Simulation summary

MnP-type PdGe
functional: PBE
mean density of states in a window of roughly ±0.4 eV centred on EF: 0.286 states/eV per atom

TaNbMo2C2 (P3m1), N substituting for C (next to 6 Mo), 25% N
functional: PBEsol
mean density of states in a window of roughly ±0.4 eV centred on EF: 0.479 states/eV per atom

trigonal Pt3S2Se4 (P3m1), neutral vacant sulfur site (site 1 of 2), supercell of 36 atoms
functional: r²SCAN+D3(BJ)
mean density of states in a window of roughly ±0.4 eV centred on EF: 0.205 states/eV per atom

V2AlC MAX phase (P63/mmc), neutral C-on-Al antisite, 32-atom cell
functional: LDA
mean density of states in a window of roughly ±0.4 eV centred on EF: 0.598 states/eV per atom

trigonal Ta2TiC3 (P-3m1), boron replacing carbon (next to 3 Ta and 3 Ti), 1-in-12 replacement
functional: LDA
mean density of states in a window of roughly ±0.4 eV centred on EF: 0.306 states/eV per atom

anti-NiAs-type NbN, phosphorus replacing nitrogen, 1-in-18 replacement
functional: PBEsol
mean density of states in a window of roughly ±0.4 eV centred on EF: 0.238 states/eV per atom

tetragonal Cd2Al5 (I4/mmm), gallium replacing cadmium, 1-in-10 replacement
functional: PBEsol
mean density of states in a window of roughly ±0.4 eV centred on EF: 0.388 states/eV per atom

trigonal SnPtS2Se2 (P-3m1), neutral vacant sulfur site, supercell of 24 atoms
functional: LDA
remark: doubtful: the average over energy may be far from the value at the Fermi level itself, and can even change the other way
mean density of states in a window of roughly ±0.4 eV centred on EF: 0.142 states/eV per atom

cubic Mn4N (Pm-3m)
functional: r²SCAN
mean density of states in a window of roughly ±0.4 eV centred on EF: 0.760 states/eV per atom
degree of spin polarisation around EF: -51.96 %
maximum spin magnetic moment on a single atom: 3.931 μ_B
observed: ordered moment 3.7 μB (for Mn, 300 K, corner Mn site, neutron diffraction)

orthorhombic PtNiSi2 (Pmc21), copper replacing nickel (next to 2 Ni, 2 Pt and 6 Si), doped with 25% copper
functional: SCAN
mean density of states in a window of roughly ±0.4 eV centred on EF: 0.302 states/eV per atom

Na2NBr (P-6m2), neutral He interstitial, 32-atom cell
functional: PBEsol
mean density of states in a window of roughly ±0.4 eV centred on EF: 0.310 states/eV per atom

orthorhombic Nb2AsP (Imm2), silicon replacing phosphorus, doped with 11.1% silicon
functional: rev-vdW-DF2
mean density of states in a window of roughly ±0.4 eV centred on EF: 0.343 states/eV per atom

PdIr3Si4 (Pm)
functional: PBEsol
mean density of states in a window of roughly ±0.4 eV centred on EF: 0.237 states/eV per atom

hexagonal PtSn
functional: BLYP
mean density of states in a window of roughly ±0.4 eV centred on EF: 0.400 states/eV per atom

orthorhombic TiNbSi4 (Amm2), germanium replacing silicon (site 4 of 4), doped with 25% germanium
functional: revPBE
mean density of states in a window of roughly ±0.4 eV centred on EF: 0.421 states/eV per atom

AlB2-type YB2, scandium replacing yttrium, 1-in-8 replacement
functional: PBE
mean density of states in a window of roughly ±0.4 eV centred on EF: 0.329 states/eV per atom